| formula | space group | system | method | remark | result |
|---|---|---|---|---|---|
| Ti5Ge2Sb | I4/mcm | neutral Ge vacancy, 32-atom cell | DFT-HSE06 | - | density of states within about 0.4 eV of the Fermi energy 0.689 states/eV per atom |
| C8Mo3Si5 | No. 160 | P-on-Si substitution (site 4 of 5), 5% P doping | DFT-r2SCAN | - | density of states within about 0.4 eV of the Fermi energy 0.361 states/eV per atom |
| C5NbSi3Ta | No. 156 | neutral Li interstitial, periodic cell with 40 atoms | DFT-HSE06 | - | density of states within about 0.4 eV of the Fermi energy 0.229 states/eV per atom |
| Hf2SSe7Ti2 | No. 156 | neutral Ti on the Hf site (next to 3 S and 3 Se), periodic cell with 36 atoms | BEEF-vdW | - | density of states within about 0.4 eV of the Fermi energy 0.321 states/eV per atom |
| ordered Sr0.75Ca0.25Ag | No. 123 | neutral Sr-site vacancy (site 2 of 3), periodic cell with 32 atoms | HISS | - | density of states within about 0.4 eV of the Fermi energy 0.541 states/eV per atom |
| S4Sc5SeSi | No. 12 | - | DFT-PBEsol | - | density of states within about 0.4 eV of the Fermi energy 0.210 states/eV per atom; ΔH_mix relative to Sc5SiSe5 (C2/m) and Sc5SiS5 (C2/m) -0.423 meV/atom |
| MnCoB2 | Pmc21 | Cr substituting for Mn, 12.5% Cr | DFT-r2SCAN | - | density of states within about 0.4 eV of the Fermi energy 0.481 states/eV per atom; spin polarisation in the vicinity of the Fermi level -41.04 %; total spin magnetic moment of the cell 18.13 Bohr magnetons; max. atomic spin moment m_s 2.250 Bohr magnetons |
| Nb2PdS6 | No. 12 | Bi-on-S substitution (site 2 of 3), substitution level 1/18 | rVV10 | - | density of states within about 0.4 eV of the Fermi energy 0.301 states/eV per atom |
| AlGe3La2Rh4 | No. 115 | - | HISS | - | density of states within about 0.4 eV of the Fermi energy 0.480 states/eV per atom |
| FeNb2V3 | No. 166 | Os-on-Fe substitution, substitution level 1/4 | LDA (VWN) | - | density of states within about 0.4 eV of the Fermi energy 1.055 states/eV per atom |
| C4Nb3Ti5 | No. 8 | neutral B interstitial, periodic cell with 24 atoms | r2SCAN+rVV10 | - | density of states within about 0.4 eV of the Fermi energy 0.507 states/eV per atom |
| LaYbS3 | Cmcm | Sr substituting for La, 1 in 6 | HISS | - | density of states within about 0.4 eV of the Fermi energy 0.555 states/eV per atom |
| SnZrNb2S8 | P3m1 | Al substituting for Sn, 1 in 4 | r2SCAN+rVV10+SOC | - | density of states within about 0.4 eV of the Fermi energy 0.407 states/eV per atom |
| CaIn9Sc2 | No. 123 | neutral Ca self-interstitial, periodic cell with 24 atoms | HISS | - | density of states within about 0.4 eV of the Fermi energy 0.358 states/eV per atom |
| CuIr2MgSc4 | No. 166 | neutral Cu on the Mg site, periodic cell with 32 atoms | r2SCAN+SOC | - | density of states within about 0.4 eV of the Fermi energy 0.587 states/eV per atom |
| Cu2LaNi3 | No. 191 | Mn-on-Cu substitution, substitution level 1/12 | DFT-HSE06 | - | density of states within about 0.4 eV of the Fermi energy 0.357 states/eV per atom; spin polarisation in the vicinity of the Fermi level -12.41 %; total spin magnetic moment of the cell 7.896 Bohr magnetons; max. atomic spin moment m_s 4.007 Bohr magnetons |
| Al3Mg3RhSi2 | No. 157 | neutral Si-site vacancy, periodic cell with 54 atoms | DFT-PBEsol | doubtful | density of states within about 0.4 eV of the Fermi energy 0.298 states/eV per atom |
| Sc2Co6B | Fm-3m | neutral B-on-Co antisite, 36-atom cell | BEEF-vdW | - | density of states within about 0.4 eV of the Fermi energy 1.097 states/eV per atom; spin polarisation in the vicinity of the Fermi level -22.31 %; total spin magnetic moment of the cell 8.181 Bohr magnetons; max. atomic spin moment m_s 0.770 Bohr magnetons |
| Ag2Cu3Rh4 | No. 44 | - | r2SCAN+rVV10 | - | density of states within about 0.4 eV of the Fermi energy 1.101 states/eV per atom |
| N4NbTa2Zr | No. 99 | Hf-on-Zr substitution, substitution level 1/4 | rev-vdW-DF2 | - | density of states within about 0.4 eV of the Fermi energy 0.390 states/eV per atom |
| AlBa2Mg3 | No. 166 | neutral Mg-site vacancy, periodic cell with 24 atoms | DFT-r2SCAN | - | density of states within about 0.4 eV of the Fermi energy 0.768 states/eV per atom |
| ordered Hf0.625Zr0.375C | No. 156 | vanadium-on-Zr substitution (site 2 of 3), substitution level 1/9 | DFT-HSE06 | - | density of states within about 0.4 eV of the Fermi energy 0.199 states/eV per atom |
| Ag9AlZn2 | No. 123 | - | vdW-DF3-opt2 | - | density of states within about 0.4 eV of the Fermi energy 0.291 states/eV per atom |
| LaMg4Sr | No. 216 | neutral Mg self-interstitial, periodic cell with 24 atoms | r2SCAN+D3(BJ)-ATM | - | density of states within about 0.4 eV of the Fermi energy 0.714 states/eV per atom |
| AlSbSe4 | No. 12 | neutral Se self-interstitial, periodic cell with 36 atoms | rVV10 | - | density of states within about 0.4 eV of the Fermi energy 0.400 states/eV per atom |
| Ni2RhTa | No. 38 | neutral Rh-site vacancy, periodic cell with 32 atoms | DFT-r2SCAN | - | density of states within about 0.4 eV of the Fermi energy 0.475 states/eV per atom |
| RbPd2F5 | Imma | neutral Rb vacancy, 32-atom cell | HISS | doubtful: the run may have ended in a false, metastable or unconverged electronic or spin state | density of states within about 0.4 eV of the Fermi energy 0.185 states/eV per atom |
| BPt2 | No. 194 | vanadium-on-Pt substitution, substitution level 1/16 | DFT-HSE06 | - | density of states within about 0.4 eV of the Fermi energy 0.357 states/eV per atom; spin polarisation in the vicinity of the Fermi level 8.43 %; total spin magnetic moment of the cell 2.636 Bohr magnetons; max. atomic spin moment m_s 2.217 Bohr magnetons |
| TiNbCN | P-6m2 | P substituting for C (next to 5 Nb), 16.7% P | r2SCAN+SOC | - | density of states within about 0.4 eV of the Fermi energy 0.460 states/eV per atom |
| NiRu | No. 156 | Cu-on-Ni substitution (site 3 of 4), 25% Cu doping | DFT-r2SCAN | - | density of states within about 0.4 eV of the Fermi energy 1.119 states/eV per atom |
| Hf2NbS8Sn | No. 10 | - | rVV10 | - | density of states within about 0.4 eV of the Fermi energy 0.286 states/eV per atom |
| Co9Se8 | No. 139 | neutral Se-site vacancy (5-fold site), periodic cell with 34 atoms | SCAN+rVV10 | - | density of states within about 0.4 eV of the Fermi energy 0.411 states/eV per atom; spin polarisation in the vicinity of the Fermi level 32.85 %; total spin magnetic moment of the cell 13.1 Bohr magnetons; max. atomic spin moment m_s 1.408 Bohr magnetons |